First-principles data

hexagonal La₆PdGa₂ in No. 189; r²SCAN; average QTAIM atomic volume of La: 27.9 Å^3; average QTAIM atomic volume of Pd: 32.9 Å^3; average QTAIM atomic volume of Ga: 33.5 Å^3
trigonal Rb₃Sr(BO₃)₂ in No. 164; r²SCAN; average QTAIM atomic volume of Rb: 26.4 Å^3; average QTAIM atomic volume of Sr: 16.7 Å^3; average QTAIM atomic volume of B: 1.7 Å^3; average QTAIM atomic volume of O: 18.5 Å^3
LaMg6Zn6 in Immm; r²SCAN; average QTAIM atomic volume of La: 26.1 Å^3; average QTAIM atomic volume of Mg: 8.1 Å^3; average QTAIM atomic volume of Zn: 27.2 Å^3
tetragonal Y₂AuGa in No. 123; r²SCAN; average QTAIM atomic volume of Y: 16.4 Å^3; average QTAIM atomic volume of Au: 30.3 Å^3; average QTAIM atomic volume of Ga: 28.9 Å^3
monoclinic CsMnInTe₃ in No. 15; r2SCAN+rVV10; average QTAIM atomic volume of Cs: 41.5 Å^3; average QTAIM atomic volume of Mn: 17.1 Å^3; average QTAIM atomic volume of In: 24.1 Å^3; average QTAIM atomic volume of Te: 49.5 Å^3
hexagonal ScAuAl in No. 189; r²SCAN; average QTAIM atomic volume of Sc: 11.3 Å^3; average QTAIM atomic volume of Au: 33.5 Å^3; average QTAIM atomic volume of Al: 10.6 Å^3
tetragonal LaPd₂P₂ in No. 129; r²SCAN; average QTAIM atomic volume of La: 20.5 Å^3; average QTAIM atomic volume of Pd: 17.4 Å^3; average QTAIM atomic volume of P: 17.5 Å^3
C12H10Br2Se2 in P21; r2SCAN+rVV10; average QTAIM atomic volume of C: 11.5 Å^3; average QTAIM atomic volume of H: 6.5 Å^3; average QTAIM atomic volume of Se: 24.5 Å^3; average QTAIM atomic volume of Br: 36.9 Å^3
orthorhombic La₂Ag₃Al₅ in No. 72; r²SCAN; average QTAIM atomic volume of La: 23.5 Å^3; average QTAIM atomic volume of Ag: 28.4 Å^3; average QTAIM atomic volume of Al: 16.0 Å^3
BaCa3S4 in P63/mmc; r2SCAN+rVV10; average QTAIM atomic volume of Ba: 26.4 Å^3; average QTAIM atomic volume of Ca: 13.5 Å^3; average QTAIM atomic volume of S: 33.1 Å^3
monoclinic In₂Sn₃Br₈ in No. 12; r2SCAN+rVV10; average QTAIM atomic volume of In: 31.1 Å^3; average QTAIM atomic volume of Sn: 24.0 Å^3; average QTAIM atomic volume of Br: 39.2 Å^3
alpha-Ni₂SiO₄; r2SCAN+U; average QTAIM atomic volume of Ni: 9.0 Å^3; average QTAIM atomic volume of Si: 2.9 Å^3; average QTAIM atomic volume of O: 12.5 Å^3
trigonal Ti₂Nb₃Mo₄ in No. 164; r²SCAN; average QTAIM atomic volume of Ti: 10.5 Å^3; average QTAIM atomic volume of Nb: 16.3 Å^3; average QTAIM atomic volume of Mo: 19.5 Å^3
Be(IO3)2 in C2/c; r2SCAN+rVV10; average QTAIM atomic volume of Be: 1.4 Å^3; average QTAIM atomic volume of I: 17.0 Å^3; average QTAIM atomic volume of O: 16.0 Å^3
TiAsTe4 in C2/m; r2SCAN+rVV10; average QTAIM atomic volume of Ti: 11.0 Å^3; average QTAIM atomic volume of As: 19.7 Å^3; average QTAIM atomic volume of Te: 34.4 Å^3
hexagonal diamond Sn in P63/mmc; r²SCAN; average QTAIM atomic volume of Sn: 35.4 Å^3